Crystal	Case	Method	Result
Si$_{2}$Cl$_{6}$ on CH$_{3}$O-covered, Si-terminated TaSi$_{2}$(10$\bar{1}$2) (CH$_{3}$O coverage 6.5 nm⁻²)	A = 1.53 nm²	rev-vdW-DF2	longest Cl-Si bond length in the adsorbate 2.05 Å; Si-Si bond length of the adsorbed species 2.34 Å
adsorbed SiHCl$_{3}$ on the mixed Ni/Si-terminated (111) surface of NiSi with an ethylcyclopentadienyl (EtCp) precoverage of 1.9 per nm²	A = 1.54 nm²	rev-vdW-DF2	longest Cl-Si bond length in the adsorbate 2.06 Å; d_Si–H of the adsorbed species 1.48 Å